{"formula": "clean Si(001)-(2×1) apart from the reaction site", "case": "reaction SiH2Cl* → SiH2* + Cl* (decomposition of an adsorbed fragment; the group's Cl moves to a surface Si atom that is two bonds from its site, and its Si atom bonds to a surface Si atom that is bonded to its site) at neighbouring atoms of two dimers in one row (Si-SiH2Cl and Si-Cl), 2.36 nm² supercell", "xc": "HSE06-D3(BJ)//r²SCAN+rVV10", "remark": "r2SCAN+rVV10 missed its lab check on barriers; a spin crossing wasn't calculated; its electronic state is in doubt", "activation barrier [eV]": 0.57, "reverse barrier [eV]": 1.28}
{"formula": "methylated amorphous SiO2 (a model of SiOCH), with 2.8 Si-CH3 and 1.4 OH per nm²", "case": "reaction O-H* + SiH(NMe2)3 → O-SiH(NMe2)2* + HNMe2 (SiH(NMe2)3 = tris(dimethylamino)silane), 1.45 nm² cell", "xc": "rev-vdW-DF2//r²SCAN+rVV10", "remark": "r2SCAN+rVV10 missed its lab check on barriers; a higher saddle may lie on the way; one patch of a glass that a learned potential made; the slab may have a lower form", "activation barrier (from the adsorbed state) [eV]": 0.47, "transition-state energy (relative to the separated reactants) [eV]": -0.34}